Computed values

We ran r2SCAN on r2SCAN+rVV10 geometries on Al in place of Zr paired with a vacancy of O at the 180° domain wall on (100) in polar orthorhombic (Pca21) ZrO2 (with the tetragonal pattern reversed and the polar layers in register, charge +1, defect at (0, 0, 0) and (-0.25, -0.25, 0.25) of the non-polar parent's cell, 3-fold O site, one defect per 51 Å² of wall, wall moving with oxygen crossing the cation plane) (remark: not checked against measurements; the wall slides freely from some places; uncorrected for its images' field, which can attract the wall) and found that its overall activation energy for the domain wall to cross the defect, easier direction is 0.792 eV and its highest overall energy barrier for domain-wall motion past the defect in the harder direction is 0.985 eV.
We ran HSE06 on r2SCAN geometries on one La interstitial in carbon-doped oxide (SiCOH) with a methyl-to-Si ratio of 1/3 (charge 0, mean over cells' lowest sites) (remark: not checked against measurements; the glass is a bond-switching model) and found that its solution energy relative to an isolated La atom is -3.15 eV.
When Ir(acac)(CO)2 adsorbed on Ir(111) precovered with 5.6 NH per nm² (1.61 nm² cell, acac: acetylacetonate) is calculated with RPBE//rev-vdW-DF2 (remark: the same calculation in rev-vdW-DF2 missed its lab check on clean surfaces; the layer rearranges into a higher form than its reference, and a lower one may exist; the layer has a lower arrangement that the search missed; the search may have missed a lower arrangement of the layer), the adsorption energy ΔE_ads (exothermic negative) is 0.47 eV and the coverage-induced change in adsorption energy from the clean surface (positive if weaker) is 1.43 eV.
When a C atom (bonded to H, O and 2 C) of intact adsorbed iPrOH on hydroxylated (-111) surface of monoclinic ZrO2 with 4.5 bridging OH groups per nm² (coverage 0.75 per nm²) is calculated with PBEsol ΔSCF on r2SCAN+rVV10 geometries (remark: not checked against measurements; a bond of the surface opens), the core-level C 1s binding-energy shift (relative to C bonded to H, O and 2 C in gaseous iPrOH) is -0.95 eV.
We ran r2SCAN on r2SCAN+rVV10 geometries on an Al atom (in C4H9AlO; bonded to O and C, and to 2 O of the surface) of the adsorbed product of the step O-AlMe(OiPr)* + H → O-AlMe(OCMe2)* + H2 (earlier: AlMe2(OiPr) monomer binds at O-H and loses Me as CH4) on low-cristobalite SiO2 (101) facet terminated by single silanols at 4.9/nm² (coverage 0.61 per nm²) (remark: the product may have lower forms) and found that its ground-state Bader charge of Al is 2.42 e, its q_Bader(Al) with the core hole (hole charge included) is 2.75 e and its number of electrons gained by the adsorbate on core-hole formation from Bader analysis, which overestimates the charge transfer is 0.24.
We ran HISS on a Ge dangling bond (backed by two Ge and one O) with added OH near the interface of SiO2 on Ge(001) (0.6 Å into the Ge from interface 1) (remark: one site in one model; shallow levels aren't counted; a lower structure may be missing) and found that its q for all EF within the Ge band gap is 0.00 e.
We ran ωB97M-V with measured sublimation enthalpies on the reaction RhF6(g) + 3 HCOOH(g) → Rh(s) + 3 CO2(g) + 6 HF(g) (remark: this method missed its lab check) and found that its enthalpy change of the reaction at 298 K is -10.77 eV.
When Si-terminated C54-TiSi2(111) with an adlayer of NO (1.36 nm² cell) is calculated with r2SCAN+rVV10//rev-vdW-DF2 (remark: not checked against measurements; the surface itself rearranges; at best metastable in rev-vdW-DF2; a structure isn't fully relaxed), the adsorption energy per adsorbate averaged over the adlayer, 10.3 per square nanometre, negative if bound is -2.13 eV.
When the gas-phase dissociation HfCp(NMe2)3⁺ → HfCp(NMe2)2⁺ + NMe2 is calculated with ωB97M-V//ωB97X-D3(BJ) (remark: not checked against measurements), the energy of dissociation at 0 K is 2.38 eV.
We ran scalar-relativistic ωB97M-V on the boron–calcium neutral-atom pair in isolation (lowest electronic state found, relative to the separate atoms) (remark: not checked against measurements) and found that its energy relative to the separated atoms at R = 1.4 Å is 5.958 eV, its energy relative to the separated atoms at R = 1.5 Å is 4.337 eV, its energy relative to the separated atoms at R = 1.6 Å is 3.114 eV, its energy relative to the separated atoms at R = 1.8 Å is 1.173 eV, its energy relative to the separated atoms at R = 2 Å is 0.018 eV and its energy relative to the separated atoms at R = 2.2 Å is -0.437 eV.
When the Al3Sc(111)/N-terminated TiN(111) coincidence interface with an interstitial O atom (one solute atom per 0.87 nm², matched at 1:4 surface cells, rotated by 0°, TiN strained by -3.4% and -3.4%) is calculated with r2SCAN meta-GGA (remark: this method missed its lab check; an idealized interface, with no sites tried inside the TiN; the fracture surfaces are metastable; the conductor would break within itself first), the Rice-Wang change in work of separation per solute atom, solute on the TiN fracture surface (negative if embrittling) is 3.86 eV and the change in ideal work of separation per unit area on solute segregation, solute remaining on the TiN surface is 0.71 J m-2.
When the band of the symmetric C-H stretch of CH3 bonded to Si (3 modes per cell) at the reacting site after the step Si-H* + SiMe3(NMe2) → Si-SiMe3* + HNMe2 on 4H-SiC(0001), with one H on each top Si atom (1.0 nm² cell) is calculated with DFT (PBEsol) (remark: the product may have lower forms), the harmonic vibrational frequency (intensity-weighted average) is 2941 1/cm.
We ran ωB97M-V//ωB97X-D3(BJ) on the gas-phase EI fragmentation pathway PtBr2(CO)2 + e⁻ → PtBr(CO)2 + Br⁺ + 2e⁻ (remark: not checked against measurements) and found that its thermochemical onset at 0 K is 14.46 eV.
We ran one-shot HSE06 on r2SCAN+rVV10 orbitals and geometries on a free-standing (101) film of 6 cation layers cut from polar orthorhombic (Pmn21) HfO2 (indexed on a 3.4 × 5.1 × 3.8 Å cell, bare, faces named by its polarization as cut) (remark: not checked against measurements; the film left that phase as it relaxed, and what it became depends on the search) and found that its surface excess energy per unit area relative to the parent crystal, averaged over both sides is 1.106 J m-2 and its energy with respect to the bulk monoclinic (P21/c) phase is 437.0 meV per cation.
We ran r2SCAN+rVV10 on the reaction Si-Si + HF → Si-F + H-Si of one molecule with one Si-Si bond in a-SiO_x with x = 1.5 (simulation cell: Si44O66) (at one 2.37 Å bond picked for a low product, with the attacked Si bonded to 3 O and 1 Si, and the leaving Si to 2 O and 2 Si at angles of 99°, 109° and 117° to the bond, with the molecule beside it, before it reacts) (remark: the glass is a bond-switching model) and found that its distance of the leaving Si from the Si under attack is 2.37 Å, its separation between the Si under attack and the incoming molecule's F is 3.36 Å, its d(F_molecule–H_transferred) is 0.97 Å and its distance between the leaving-group silicon and the transferring hydrogen is 4.14 Å.
When a Cl atom (bonded to Ta; Cl-Ta 2.26 Å; one of 2 alike) of intact adsorbed TaCl5 on Mo(110)-(2×1)-O (θ = 1/2, 3-fold hollow sites) (coverage 0.89 per nm²) is calculated with PBEsol ΔSCF on r2SCAN+rVV10 geometries (remark: not checked against measurements; at best metastable, as a reacted form is lower), the Cl 2p3/2 XPS chemical shift from Cl in the 2.32 Å Cl–Ta bond of gas-phase TaCl5 (work function of the adsorbate-free surface added) is -1.49 eV.
When the vanadium–cesium neutral-atom pair in isolation (lowest electronic state found, spin-unrestricted) is calculated with scalar-relativistic CCSD(T) (remark: less sure, as one determinant describes the pair poorly; unlike r2SCAN's), the N↑ − N↓ at 2.2 Å separation is 4, the N↑ − N↓ at 2.4 Å separation is 4, the N↑ − N↓ at 2.6 Å separation is 4 and the N↑ − N↓ at 2.8 Å separation is 4.
When the first intermediate in the cleavage of the B–O bond of the B2O3 cluster model B(OH)2-OB(OH)2 by H3PO4 in aqueous solution (3 further explicit waters, etchant at 1 mol/L, associative path; at this point: adduct) is calculated with ωB97M-V/SMD//B3LYP-D4, the B(central)–O(leaving) Wiberg index is 0.75, the intrinsic atomic orbital (IAO) charge on the B center is 0.89 e and the leaving-oxygen IAO charge is -0.73 e.
We ran r2SCAN+rVV10 on the reaction Ta(NMe2)5 → C10H29N5Ta* + H* (by C-H scission, with the H going to the surface's N; Ta(NMe2)5 = pentakis(dimethylamido)tantalum) on clean TiN(100) (1.16 nm² cell) and found that its d(H–N) of the new bond in the product is 1.03 Å.
We ran DFT (PBEsol) on the (338)[1-10] symmetric tilt GB in C11b-structured WSi2 (remark: not checked against measurements; a lower structure may exist) and found that its grain boundary energy is 2.304 J m-2.
When Al(N(CH3)2)I2 adsorbed on Al-terminated γ-TiAl(110) is calculated with rev-vdW-DF2 (remark: some starts fell apart, so it may be short-lived), the minimum Al-Al bond length between adsorbate and surface is 2.75 Å, the nearest surface Ti distance from adsorbate Al is 2.75 Å, the nearest surface Al distance from adsorbate N is 2.01 Å, the nearest surface Al distance from adsorbate I is 2.82 Å, the aluminum–nitrogen bond length in the adsorbate is 2.00 Å and the carbon–nitrogen bond length in the adsorbate is 1.48 Å.
When Ca on Al's site next to interstitial H in alpha-Al2O3 (R-3c) (charge +1, C1 symmetry, local vibrational mode: the 3rd highest of 3, a bend or wag of H across its bond to O) is calculated with PBEsol at r2SCAN's lattice, the harm. freq. is 1033 1/cm.
When rutile-structured TiO2 with 2 dysprosium substituted for titanium and 1 missing oxygen atom per 16 formula units (lowest arrangement found, stress-free, space group P1, the ideal rutile cell's axes a ≤ b) is calculated with DFT (PBEsol) (remark: not checked against measurements; the rutile cell is partly reconstructed; the rutile cell can't hold a distortion that may lower it; the cell is polar, so this may be a frozen ferroelectric's response; undoped rutile TiO2 comes out much too soft; includes local shifts around the defects), the ionic polarisation using formal charges is 13.1 μC/cm2.
We ran harmonic transition-state theory on rev-vdW-DF2 on the reaction SiClN(C(CH3)(NCH3))(CH3)* → Me-amd* + SiCl* on Si-terminated IrSi(011) (axes b < a < c) (Me-amd: N,N'-dimethylacetamidinate) (remark: this method missed its lab check on barriers) and found that its log10 of the forward rate coefficient in s⁻¹ at 200 °C is 2.4, its log10 of the forward rate coefficient in s⁻¹ at 300 °C is 4.1, its log10 of the forward rate coefficient in s⁻¹ at 400 °C is 5.3 and its log10 kb (s⁻¹ per site, unit coverages) at 300 °C is 8.0.
We ran HSE06-D3(BJ)//r2SCAN+rVV10 on the etch step *Zn + *OH + HI(g) → *Zn-I + H2O(g) (HI turning OH into H2O, with its I going to Zn) on amorphous InGaZnO4 (6.9 OH/nm²) (1.16 nm² cell) (remark: not checked against measurements; no saddle was found; one patch of a glass that a learned potential made; the barrier from the intact adsorbed state is unknown; the surface is metastable, as it has a lower form) and found that its effective barrier including desorption, defined as the largest rise from any state to a later state is 0.15 eV.
We ran HSE06 on r2SCAN geometries on an O atom (bonded to 3 In and 1 Zn; 3.13 Å from the defect) at an O vacancy holding one H (charge +1; as H on metal; the missing O was bonded to 1 In and 3 Zn; nearest metals Zn at 2.0 Å, Zn at 2.0 Å, In at 2.4 Å, Zn at 2.4 Å and Zn at 3.2 Å) in amorphous ternary oxide containing indium and zinc in a mole ratio of 1 to 3 (remark: such values missed their lab check; a learned potential made the glass) and found that its ¹⁷O quadrupolar coupling constant C_Q is 3.29 MHz.
We ran ωB97M-V//ωB97X-D3(BJ) on the gas-phase DI channel e⁻ + NH2Cl → 2e⁻ + NHCl⁺ + H (remark: not checked against measurements; a ground state's spin is unsure) and found that its thermochemical onset at 0 K is 14.33 eV.
When solid Sn(C10H22Se2)Cl4 (C10H22Se2 has SMILES CCCC[Se]CC[Se]CCCC) (molecular crystal, space group C2/c, 2 formula units per primitive cell) is calculated with rev-vdW-DF2 (remark: this method missed its lab check on differences between like compounds; probably too high, as the crystal has no thermal expansion or disorder), the S_gas − S_solid at 298 K and 1 bar is 260 J/(mol K).
We ran HSE06 hybrid DFT on Zr-site Bi in ordered Hf0.5Zr0.5O2 (Cmmm) (remark: this method missed its lab check) and found that its most positive thermodynamically stable charge state is 1 e and its lowest charge state that is stable is -1 e.
When the gas-phase reaction AlH2(CH3) → Al(CH3) + H2 is calculated with transition-state theory on PBE0-D3(BJ) with Lindemann falloff (remark: the same calculation in ωB97M-V missed its lab check on main-group rates), the log10 of the rate constant in s⁻¹ at 300 °C in 100 Pa of N2 is -11.6.
When a Ga atom (bonded to 5 O at 1.81 to 2.04 Å) in glassy Ga2O3 (defect-free, quenched sample 2) is calculated with LAK on r2SCAN geometries (remark: such values missed their lab check; a learned potential made the glass), the ⁷¹Ga NMR quadrupolar coupling parameter C_Q is -27.3 MHz.
We ran r2SCAN+rVV10 on polar o-HfO2 co-doped on the cation sublattice with Al (6.25%) and Nb (6.25%) (stress-free, one quasi-random Hf28Al2Nb2O64 cell) (remark: not checked against measurements) and found that its unit-cell parameter a is 5.235 Å, its unit-cell parameter b is 4.979 Å and its lattice constant c is 5.021 Å.